First-principles data

rev-vdW-DF2 predicts that the band of the scissor of GeH2 bonded to Ge (mixed with the scissor of GeH2 bonded to two Ge; one mode per cell) at the reacting site after the step Ge2H6(g) → Ge2H5* + H* (at neighbouring atoms of two dimers in one row (bare Si and bare Ge)) on Si(001)-2×1 surface without adsorbates (2.4 nm² per periodic cell) (remark: not checked against measurements; the product may have lower forms) has an infrared intensity (per cell, field normal to the surface) of 0.0 km/mol.
PBEsol gives the band of the symmetric Si-C stretch of CH3 bonded to Si (mixed with the symmetric Si-O stretch of O bonded to two Si; one mode per cell) at the reacting site before the step O-SiMe3* + ZnEt2 → O-ZnEt* + SiMe3Et (earlier: SiMe3(NMe2) binds at O-H and loses NMe2 as HNMe2) on α-cristobalite SiO2(101) with 4.9 single silanols per nm² (1.6 nm² cell) (remark: not checked against measurements; less sure, as it couples to atoms that were held; rough, from few k-points) an infrared intensity (per cell, summed over both in-plane directions) of 1.1 km/mol.